Formula, System, Method, Remark, Activation energy of the reverse reaction from the separately adsorbed products [eV]
Si2H6* → SiH3SiH2* + H* step on NiSi(111) with Ni/Si termination and a dmap precoverage of 1.9 nm⁻², "1.54 nm² cell, dmap: 1-dimethylamino-2-propoxide", r²SCAN+rVV10//rev-vdW-DF2, the same calculation in rev-vdW-DF2 missed its lab check on clean surfaces' barriers; the layer rearranges into a lower form than its reference; the layer has a lower arrangement that the search missed; the surface itself rearranges, 1.18
the reaction MoO2I2* → MoO2I* + I* on Mo(110) precovered with 8.9 C per nm², 1.12 nm² cell, r²SCAN+rVV10//rev-vdW-DF2, "the same calculation in rev-vdW-DF2 missed its lab check on clean surfaces' barriers; the surface itself rearranges; the layer rearranges into a higher form than its reference, and a lower one may exist; the layer has a lower arrangement that the search missed; may include a further rebuilding of the surface", 0.40